Crystal & Case & Functional & Remark & Result \\
\hline
layered hexagonal GaN doped with 25 cat% Dy, held flat & unstressed, disorder represented by a single Ga$_{36}$Dy$_{12}$N$_{48}$ quasirandom cell & PBEsol & not checked against measurements & a 3.484 Å; c-axis lattice parameter 4.763 Å \\
zinc blende GaN with Mg on 16.7% of the cation sites and Nb on 8.33% of the cation sites & stress-free, one quasi-random Ga36Mg8Nb4N48 cell & r2SCAN & not checked against measurements & a 4.565 Å \\